Computed values

Task: estimate the PBE result for the ordered Cd₀.₅Zn₀.₅O(010) surface [Cm, no. 8] (t_film = 3.4 Å).
Answer: ⟨dNN⟩ 1.926 Å, film thickness (nucleus to nucleus) 3.176 Å and minimum nearest-neighbour distance 1.849 Å

Task: estimate the WC result for a neutral Co vacancy in CoScTe [P4̄3m, no. 215] (24-atom supercell) (remark: doubtful: the average over energy may be far from the value at the Fermi level itself, and can even change the other way).
Answer: density of states N(E) averaged over approximately EF ± 0.4 eV 0.566 states/eV per atom

Task: estimate the WC result for ordered Mg₂Sn₀.₅Si₀.₅ [P4/mmm, no. 123].
Answer: density of states N(E) averaged over approximately EF ± 0.4 eV 0.113 states/eV per atom

Task: estimate the PBEsol result for a substitutional Ag impurity at the Zn site in N₂Sr₂Zn [I4/mmm, no. 139] (1-in-5 replacement) (remark: doubtful).
Answer: total magnetic moment per cell 0.324 μ_B and maximum atom-resolved spin moment 0.075 μ_B

Task: estimate the PBEsol result for an isolated sheet of ordered GeSe₀.₅S₀.₅.
Answer: ionization energy 4.8 eV

Task: estimate the PET-MAD-S 1.6 (machine-learned potential) result for GeSb₂Se₂Te₂ [R3m, no. 160] (remark: doubtful: it includes the strain energy of another functional's geometry).
Answer: formation enthalpy -0.1 eV atom⁻¹

Task: estimate the PET-OMAD-S (machine-learned potential) result for a neutral Zr vacancy (site 2 of 3) in CHfN₃Zr₃ [R3m, no. 160] (vs. pure elements, 32 atoms/cell).
Answer: E_form 5.4 eV

When bulk OSr (NaCl type, Fm-3m) is measured, the smallest direct gap is 5.79 eV (single crystal, 2 K, direct gap at X point).
Task: estimate the HSE06@PBE result for the rock salt OSr(001) surface (t_film = 7.8 Å).
Answer: calculated minimum direct band gap 3.734 eV

Task: estimate the r2SCAN result for Al₈In₂P₅Sb₅ [Cm, no. 8].
Answer: formation enthalpy -0.4 eV atom⁻¹

Task: estimate the PBE result for a neutral H interstitial in Hf3ZrO8 [I-42m] (24-atom cell) (remark: doubtful).
Answer: total magnetic moment per cell 0.235 μ_B and maximum atom-resolved spin moment 0.042 μ_B

Task: estimate the r2SCAN result for CCr₂NNb₂ [P4mm, no. 99].
Answer: density of states N(E) averaged over approximately EF ± 0.4 eV 0.422 states/eV per atom

Q: What does LDA give for C₃Ge₅Si₄ [Cm, no. 8] (remark: doubtful: it includes the strain energy of another functional's geometry)?
A: The formation enthalpy is 0.3 eV atom⁻¹.

Q: What does r2SCAN give for the neutral Mg self-interstitial in AlAu₂Mg [P6₃/mmc, no. 194] (32-atom supercell)?
A: The density of states N(E) averaged over approximately EF ± 0.4 eV is 0.220 states/eV per atom.

Q: What does MS2 give for K5NaSb2 [P3m1]?
A: The formation enthalpy is -0.4 eV atom⁻¹.

Q: What does PET-OMAD-S (machine-learned potential) give for TaNbN2 [P-6]?
A: The Hill-averaged shear modulus GH is 164.7 GPa, the modulus of elasticity (Hill average) is 412.9 GPa, the second-order elastic constant C11 is 460.6 GPa, the second-order elastic constant C12 is 206.8 GPa, the second-order elastic constant C13 is 146.9 GPa and the second-order elastic constant C33 is 593.5 GPa.

Task: estimate the PBE+D3 result for a neutral O vacancy (next to 2 Si and 1 Sn) in ordered Sn₀.₂₅Si₀.₇₅O₂ [Cmmm, no. 65] (vs. pure elements, 24 atoms/cell) (remark: doubtful: it includes the strain energy of another functional's geometry).
Answer: E_form 4.4 eV

Q: What does PBE give for the Mo₃Nb₂(100) surface [C2/m, no. 12] (t_film = 6.5 Å)?
A: The work function Φ is 4.0 eV.

Task: estimate the PBEsol+D3(BJ) result for ordered CaTe₀.₇₅Se₀.₂₅ [Pm3̄m, no. 221].
Answer: calculated band gap 1.5 eV

Task: estimate the PBE+rVV10L result for an isolated sheet of CuO₂Sn [Cm, no. 8] (1L).
Answer: work function Φ 4.4 eV

Q: What does PBEsol give for the ordered Ga₀.₅Al₀.₅(100) surface [Aem2, no. 39] (t_film = 13.7 Å) (remark: doubtful)?
A: The density of states N(E) averaged over approximately EF ± 0.2 eV is 0.244 states/eV per atom.

Q: What does r2SCAN give for a neutral N vacancy (next to 1 Al, 2 Ga and 1 Sc) in Al₂GaN₄Sc [Pm, no. 6] (32-atom supercell)?
A: The average outward movement of the atoms coordinating the defect site is -0.066 Å and the largest host-atom relaxation distance is 0.148 Å.

Q: What does PET-OMat-S (machine-learned potential) give for FeNiSi₄ [R3̄m, no. 166]?
A: The Hill-averaged shear modulus GH is 43.59 GPa, the modulus of elasticity (Hill average) is 118.8 GPa, the second-order elastic constant C11 is 209.8 GPa, the second-order elastic constant C12 is 114.2 GPa, the second-order elastic constant C13 is 109.2 GPa and the second-order elastic constant C33 is 214.9 GPa.

Task: estimate the RPBE result for the NbO₄Y(001) surface [P2/c, no. 13] (t_film = 5.3 Å) (remark: doubtful: it includes the strain energy of another functional's geometry).
Answer: specific surface energy 0.5 J m⁻²

Task: estimate the PBE result for BiBr₉Cs₃Sb [P3m1, no. 156].
Answer: directionally averaged hole effective mass (harmonic mean) 1.437 m_0 and energy of mixing ΔE_mix (reference states: Cs₃Sb₂Br₉ and Cs₃Bi₂Br₉, both in space group P3̄m1) -0.341 meV atom⁻¹